According to DFT-PBE, trigonal In2GaPSb2 (P3m1) has a formation energy of -0.14 eV/atom.